BEEF-vdW on rescaled rev-vdW-DF2 geometries predicts that a layer of atomic O on the ferromagnetic Ni(111) surface (4.2 × 10¹⁴ O atoms/cm²) (remark: the same calculation in rev-vdW-DF2 missed its lab check on pure metals) has an average binding energy per O with μ_O = E(H₂O, g) − E(H₂, g), negative if exothermic of 0.17 eV. BEEF-vdW on rescaled rev-vdW-DF2 geometries predicts that an atomic O overlayer on Cu(111) (9.9 × 10¹⁴ O atoms/cm²) (remark: the same calculation in rev-vdW-DF2 missed its lab check on pure metals; the layer reconstructs the surface, and other reconstructions may be lower; metastable, as a structure with a displaced host atom lies over 1 eV lower) has an average binding energy per O with μ_O = E(H₂O, g) − E(H₂, g), negative if exothermic of 1.34 eV.